Calculated properties

Compound & Case & Theory & Remark & Result \\
\hline
clean Si(001)-2×1 with its top two layers of Ge & neutral C atom on Si's site, periodic surface cell, 2.36 nm² & r2SCAN+rVV10 & - & mean length of the C atom's bonds to the host (in the third atomic layer (between the dimer rows)) 2.04 Å; mean length of the C atom's bonds to the host (in the third atomic layer (under a dimer row)) 1.99 Å; mean length of the C atom's bonds to the host (in the fourth atomic layer (between the dimer rows)) 2.01 Å; mean length of the C atom's bonds to the host (in the fourth atomic layer (under a dimer row)) 1.98 Å; mean C-host bond distance (C in the 6th atomic layer) 2.01 angstrom; mean length of the C atom's bonds to the host (in the ninth atomic layer) 2.01 Å \\
chlorine-passivated silicon (001) surface with 2×1 periodicity & neutral C atom on Si's site, periodic surface cell, 2.36 nm² & r2SCAN+rVV10 & - & mean C-host bond distance (C in the 6th atomic layer) 2.01 angstrom; mean length of the C atom's bonds to the host (in the ninth atomic layer) 2.01 Å \\
hydrogen-passivated germanium (001) surface with 2×1 periodicity & neutral C atom on Ge's site, periodic surface cell, 1.28 nm² & r2SCAN+rVV10 & - & mean C-host bond distance (C in the 6th atomic layer) 2.10 angstrom; mean length of the C atom's bonds to the host (in the ninth atomic layer) 2.10 Å \\
bare InP (001) slab with a mixed-dimer 2×4 reconstruction & neutral C atom on P's site, periodic surface cell, 2.77 nm² & r2SCAN+rVV10 & a carrier lies partly on the slab's underside; includes a rearrangement of the surface & average C–host bond length in the topmost atomic layer 2.20 angstrom \\